Simulation summary

1. hydroxylated monoclinic HfO$_{2}$(-111) slab with a terminal OH density of 2.3 nm⁻² and a bridging OH density of 2.3 nm⁻², full inhibitor layer of butanethiol (bound by BuSH + OH* → C4H9S* + H2O), supercell area 1.31 nm², surface density 3.8 molecules per nm²: r2SCAN+rVV10 (remark: the full layer is unfavourable at 200 °C and 100 Pa) average S-Hf bond length to the surface 2.67 angstrom, mean q$_{B}$ of the largest adsorbed fragment of each molecule -0.60 e, Δμ$_{z}$ of the cell relative to the uninhibited surface, with z along the outward normal and positive meaning positive end outward 0.21 e Å